| Formula | System | Method | Remark | C_Q(¹⁷O) [MHz] |
|---|---|---|---|---|
| amorphous oxide with a metal composition of In:Ga:Zn = 5:1:3 | O atom (bonded to 1 In and 3 Zn; to 1 In and 2 Zn without the defect; 3.98 Å from the defect) at interstitial H (charge +1; as a hydroxyl; nearest metals Zn at 2.3 Å, In at 2.6 Å, In at 2.7 Å, In at 2.8 Å and In at 2.9 Å) | LAK on r2SCAN geometries | such values missed their lab check; a learned potential made the glass | -1.15 |